rhombohedral LuIn3O6 [R3]; the study of doping limits (r2SCAN, against HSE06's band edges); n-type Fermi-level pinning position below the conduction band edge: -1.22 eV
Cs3VSe4 [Pnma]; the study of doping limits (r2SCAN+rVV10, against HSE06's band edges); n-type Fermi-level pinning position below the conduction band edge: -0.80 eV
Cu4GeS4 [P21/c]; the study of doping limits (r2SCAN, against HSE06's band edges); n-type Fermi-level pinning position below the conduction band edge: 0.74 eV; E_pin(p-type) − E_VBM: -0.22 eV